CuAlAsBr [I212121, orthorhombic] / PBE / transverse elastic wave velocity in the polycrystal 1.847 km/s / Debye characteristic temperature from elastic data 207.5 K
Ag2PdSn [Pm], +1% biaxial strain in the (001) plane / PBE+SOC / density of states N(E) averaged over approximately EF ± 0.2 eV 0.395 states/eV per atom